Within PBE+D3(BJ), SnSi5C4Ge2 in P3m1, no. 156 (+3% biaxial strain parallel to (10-10)) is found to have a density of electronic states g(E) within roughly 0.4 eV on either side of the Fermi level of 0.209 states/eV per atom.
NbPt3S6Se2 in P2/m, no. 10 (-3% biaxial strain parallel to (100)) was studied in PBE+D3(BJ) (remark: doubtful), where its density of electronic states g(E) within roughly 0.4 eV on either side of the Fermi level equals 0.341 states/eV per atom and its E_strain equals 13.79 meV/atom.
WMoAl10 in P312 was studied in PBEsol, where its density of electronic states g(E) within roughly 0.4 eV on either side of the Fermi level equals 0.189 states/eV per atom.
When PdFe (CuAu type, P4/mmm) is measured, the ordered moment is 2.9 μB (for Fe, ordered state). PdFe in R-3m, no. 166 was studied in r2SCAN (remark: not the ground state), where its density of electronic states g(E) within roughly 0.4 eV on either side of the Fermi level equals 0.802 states/eV per atom and its largest on-site spin moment equals 3.011 μB.
Ta3CN2 in Pmm2, no. 25 was studied in SCAN, where its density of electronic states g(E) within roughly 0.4 eV on either side of the Fermi level equals 0.214 states/eV per atom.
Within PBE, Zr3WMo2N6 in P3m1, no. 156 (at p = 10 GPa) is found to have a density of electronic states g(E) within roughly 0.4 eV on either side of the Fermi level of 0.432 states/eV per atom.
Nb5O12 in C2 (+1.6% biaxial strain in the (100) plane) was studied in optB88-vdW (remark: doubtful: the average over energy may be far from the value at the Fermi level itself, and can even change the other way), where its density of electronic states g(E) within roughly 0.4 eV on either side of the Fermi level equals 0.264 states/eV per atom.
MoNb3S4Se4 in P3m1 was studied in r2SCAN (remark: doubtful), where its density of electronic states g(E) within roughly 0.4 eV on either side of the Fermi level equals 0.526 states/eV per atom.